{"formula": "dicobalt hexacarbonyl tert-butylacetylene adsorbed on β-Si3N4(0001) with 6.0 F and 6.0 NH per nm²", "case": "adsorbed as the whole molecule, 0.67 per square nanometre", "xc": "rev-vdW-DF2//r²SCAN+rVV10", "remark": "not checked against measurements", "E_ads (negative for stable adsorption) [eV]": -0.73}
{"formula": "acetic acid adsorbed on bare Si(100), with buckled dimers (p(2×2))", "case": "adsorbed as the whole molecule, 0.85 per square nanometre", "xc": "ωB97M-V//r²SCAN+rVV10", "remark": "the same calculation in r2SCAN+rVV10 missed its lab check", "E_ads (negative for stable adsorption) [eV]": -1.65}
{"formula": "CO₂ on O-precovered Rh(211) (15.0 O/nm²)", "case": "supercell area of 1.07 nm²", "xc": "rev-vdW-DF2", "remark": "this method missed its lab check on clean surfaces; the surface itself rearranges; the search may have missed a lower arrangement of the layer", "adsorption energy (negative values indicate binding) [eV]": -0.23}
{"formula": "N2H4 adsorbed on Ru(0001) precovered with 2.5 acac per nm²", "case": "1.59 nm² cell, acac: acetylacetonate", "xc": "optB88-vdW//rev-vdW-DF2", "remark": "the same calculation in rev-vdW-DF2 missed its lab check on clean surfaces", "adsorption energy (negative values indicate binding) [eV]": -2.32}
{"formula": "AlHF₂/Ir(111) adsorption system", "xc": "RPBE//rev-vdW-DF2", "remark": "the same calculation in rev-vdW-DF2 missed its lab check; a bond is so stretched that an adsorbate may be little more than its pieces", "adsorption energy (negative values indicate binding) [eV]": -1.95, "formation energy referenced to solid Al and gas-phase HF and H₂ [eV]": -4.03}
{"formula": "imidazole adsorbed on amorphous SiO2 with 4.1 F per nm²", "case": "coverage 0.69 per nm², intact", "xc": "RPBE-D3//r²SCAN+rVV10", "remark": "not checked against measurements; distant slab atoms move, so it may depend on the cell's size; one small patch, and a learned potential made the glass; the surface is metastable, as it has a lower form", "E_ads (negative for stable adsorption) [eV]": -0.74}
{"formula": "atomic O adsorbed on TiN(111), with a full layer of O in the places of the next N", "case": "coverage 1.08 per nm²", "xc": "rev-vdW-DF2", "remark": "not checked against measurements; an idealized termination; a bond of the surface opens", "E_ads (negative for stable adsorption) [eV]": -5.45, "adsorption energy relative to ½ O₂ [eV]": -2.36}
{"formula": "SiMe3(NMe2) adsorbed on bare Mo(110)", "case": "coverage 0.89 per nm², intact", "xc": "rev-vdW-DF2", "remark": "the same calculation in r2SCAN+rVV10 missed its lab check; at best metastable, as a reacted form is lower in r2SCAN+rVV10", "E_ads (negative for stable adsorption) [eV]": -1.11}
{"formula": "θ-TaN(0001) with a full layer of NH in the next N sites and adsorbed SiH₄", "case": "adsorbed as the whole molecule, 1.12 per square nanometre", "xc": "r²SCAN+rVV10", "remark": "not checked against measurements; an idealized termination", "E_ads (negative for stable adsorption) [eV]": -0.22}
{"formula": "AlEt3 adsorbed on fluorinated α-Al2O3(0001), with 15.3 bridging F per nm²", "case": "adsorbed as the whole molecule, 0.73 per square nanometre", "xc": "r²SCAN+rVV10", "remark": "not checked against measurements; counts from the monomer, though the vapour can be largely dimers", "E_ads (negative for stable adsorption) [eV]": -0.57}
{"formula": "SiH2(NMe2)2 adsorbed on bare monoclinic HfO2(-111)", "case": "adsorbed as the whole molecule, 0.76 per square nanometre", "xc": "ωB97M-V//r²SCAN+rVV10", "remark": "not checked against measurements", "E_ads (negative for stable adsorption) [eV]": -2.53}
{"formula": "HBr adsorbed on Si-terminated ZrSi2(021) (axes c < a < b)", "xc": "rev-vdW-DF2", "remark": "this method missed its lab check; some starts fell apart, so it may be short-lived", "adsorption energy (negative values indicate binding) [eV]": -0.33}